Calculated properties

The reaction [C6H6N]* + Ru(acac)2(CO)2 → [C6H6N]Ru(acac)2(CO)* + CO (Ru(acac)2(CO)2 = bis(acetylacetonato)dicarbonylruthenium) at a full inhibitor layer of aniline (bound by aniline → C6H6N* + ½ H2; 4.5 per nm²) on TiN (100), bare (1.78 nm² cell, gas at 10 Pa) was studied in transition-state theory on rev-vdW-DF2//r2SCAN+rVV10 (remark: not checked against measurements; from a constrained structure, not a true saddle; the final products' energy is unknown; with estimated vibrations), where its log10 of the net rate per site in s⁻¹, ignoring competing reactions (150 °C) equals -73.8, its log10 of the net rate per site in s⁻¹, ignoring competing reactions (250 °C) equals -60.7 and its log10 of the net rate per site in s⁻¹, ignoring competing reactions (350 °C) equals -51.7.

Within transition-state theory on r2SCAN+rVV10, the reaction HfCl4 → HfCl3* + Cl* at a full inhibitor layer of dichlorodimethylsilane (bound by SiMe2Cl2 + H* → SiC2H6Cl* + HCl; 3.3 per nm²), less one molecule per cell, on amorphous HfO2 with 6.7 OH per nm² (1.19 nm² cell, gas at 10 Pa) (remark: not checked against measurements; an unconfirmed saddle; one patch of a glass that a learned potential made; the product can fall back, so it assumes a further step that takes 1 s; with estimated vibrations) is found to have a log10 of the net rate per site in s⁻¹, ignoring competing reactions (150 °C) of -1.8, a log10 of the net rate per site in s⁻¹, ignoring competing reactions (250 °C) of -3.2 and a log10 of the net rate per site in s⁻¹, ignoring competing reactions (350 °C) of -4.8.

The reaction [C4H9S]* + MoCp2H2 → H* + [C4H9S]MoH(C5H5)2 (MoCp2H2 = bis(cyclopentadienyl)dihydridomolybdenum) at a full inhibitor layer of butanethiol (bound by BuSH → C4H9S* + ½ H2; 6.1 per nm²), less one molecule per cell, on clean tungsten (110) surface (1.48 nm² cell, gas at 10 Pa) was studied in transition-state theory on r2SCAN+rVV10 (remark: not checked against measurements; from a constrained structure, not a true saddle; other bonds change too; the reference layer relaxed to a lower form; the top may be a constrained point on the way into the layer; with estimated vibrations), where its log10 of the net rate per site in s⁻¹, ignoring competing reactions (150 °C) equals -32.0, its log10 of the net rate per site in s⁻¹, ignoring competing reactions (250 °C) equals -26.1 and its log10 of the net rate per site in s⁻¹, ignoring competing reactions (350 °C) equals -22.0.

Within transition-state theory on ωB97M-V//r2SCAN+rVV10, the reaction OMe* + MoOCl4 → MoOCl4(OMe)* (bound by one of its O in the place of that OMe) on (101) face of α-cristobalite (SiO$_{2}$) bearing 4.9 OCH$_{3}$ groups per square nanometer (1.63 nm² cell, gas at 10 Pa) (remark: r2SCAN+rVV10 missed its lab check on sticking probabilities; an unconfirmed saddle; the product can fall back, so it assumes a further step that takes 1 s; with estimated vibrations) is found to have a log10 of the net rate per site in s⁻¹, ignoring competing reactions (150 °C) of -13.1, a log10 of the net rate per site in s⁻¹, ignoring competing reactions (250 °C) of -13.4, a log10 of the net rate per site in s⁻¹, ignoring competing reactions (350 °C) of -13.6 and a log10 of the net rate per site in s⁻¹, ignoring competing reactions (450 °C) of -13.7.

Within transition-state theory on r2SCAN+rVV10, the reaction HfCp(NMe2)3 → C11H22HfN3* + H* (by C-H scission; HfCp(NMe2)3 = (cyclopentadienyl)tris(dimethylamido)hafnium) at a full inhibitor layer of 1-octanethiol (bound by OctSH → C8H17S* + ½ H2; 5.7 per nm²), less one molecule per cell, on clean ruthenium (0001) surface (1.57 nm² cell, gas at 10 Pa) (remark: not checked against measurements; from a constrained structure, not a true saddle; the final products' energy is unknown; the inhibitors move aside, over an unknown barrier; the reference layer relaxed to a lower form; with estimated vibrations) is found to have a log10 of the net rate per site in s⁻¹, ignoring competing reactions (150 °C) of -41.8, a log10 of the net rate per site in s⁻¹, ignoring competing reactions (250 °C) of -35.1 and a log10 of the net rate per site in s⁻¹, ignoring competing reactions (350 °C) of -30.6.